{"formula": "wurtzite AlN", "sg": "P6_3mc", "case": "C_N-Ca_Al complex, charge -1, spin 1/2, about C3v symmetry, nucleus: N with 3 Al at 1.82 to 1.84 Å and 1 Ca at 2.19 Å, 3.59 Å from the atom with the most spin, mean of 3 alike", "xc": "hybrid DFT (HSE06)", "¹⁴N isotropic hyperfine coupling constant [MHz]": 0.45, "¹⁴N anisotropic hyperfine constant b (A∥ = a + 2b) [MHz]": 0.31, "¹⁴N NQCC [MHz]": -1.19, "EFG asymmetry parameter η": 0.10, "spin density integrated over the atom's Voronoi cell [electrons]": 0.004, "p-projected spin magnetization within the atom's PAW sphere [electrons]": 0.002}